First-principles data

Within DFT (r2SCAN), MnPt5Ga [P4/mmm] is found to have an absorption of a small sphere in water (400 to 700 nm) of 12 μm²/μm³ and an absorption of a small sphere in water (700 to 1350 nm) of 4.6 μm²/μm³.
Within DFT (r2SCAN), LaRh2B2 [Fddd] is found to have an absorption of a small sphere in water (400 to 700 nm) of 12 μm²/μm³ and an absorption of a small sphere in water (700 to 1350 nm) of 7.9 μm²/μm³.